| crystal | space group | case | method | remark | result |
|---|---|---|---|---|---|
| delafossite YCuO2 | R-3m | Hg substituting for Cu, 1 in 7 | PBEsol | - | net spin moment of the cell 0.926 μB; largest spin moment on one atom 0.175 μB |
| NaMgSO₄F | C2/c | neutral Mg antisite on the S site, 32-atom host supercell | WC | - | net spin moment of the cell 2 μB; largest spin moment on one atom 0.388 μB |
| SrBiFeTiO₆ | R3 | Se incorporated on the O sublattice (next to 1 Fe and 1 Ti), 1 out of 24 | r2SCAN | not the ground state | net spin moment of the cell 20 μB; largest spin moment on one atom 3.897 μB |
| CdPbO₃ | R3̄ | N incorporated on the O sublattice, 1 out of 18 | r2SCAN | - | net spin moment of the cell 1.04 μB |
| BaCo₂F₆ | P3̄1m | Mn incorporated on the Co sublattice, 1 out of 6 | r²SCAN+rVV10 | - | net spin moment of the cell 20 μB; largest spin moment on one atom 4.421 μB |
| KLa₂TaO₆ | R3 | Sr incorporated on the K sublattice, 1 out of 4 | r²SCAN+D3(BJ) | - | net spin moment of the cell 1 μB; largest spin moment on one atom 0.263 μB |
| MgSc2SnN4 | Pmm2 | neutral N vacancy (next to 2 Mg, 2 Sc and 1 Sn), 32-atom cell | r²SCAN+D3(BJ)-ATM | doubtful | net spin moment of the cell 0.111 μB; largest spin moment on one atom 0.003 μB |
| TiAl3-type VPt₃ | - | As incorporated on the Pt sublattice (site 2 of 2), 1 out of 24 | r2SCAN | doubtful | net spin moment of the cell 10.68 μB |
| Ca₂MgO₃ | P3̄m1 | Ga incorporated on the Mg sublattice, 1 out of 4 | r²SCAN+SOC | - | net spin moment of the cell 0.993 μB; largest spin moment on one atom 0.388 μB; largest orbital moment on one atom, in size 0.000 μB |
| 1T-silicon ditelluride | - | Mn incorporated on the Si sublattice, 1 out of 9 | HSE03 | doubtful | net spin moment of the cell 2.573 μB |
| γ-tungstia | - | Ga incorporated on the W sublattice (site 1 of 2), 1 out of 8 | r2SCAN | - | net spin moment of the cell 3 μB; largest spin moment on one atom 0.665 μB |
| TiSi4C5 | Cm | P substituting for C (site 3 of 5), 6.67% P | HSE06 | doubtful | net spin moment of the cell 0.250 μB; largest spin moment on one atom 0.070 μB |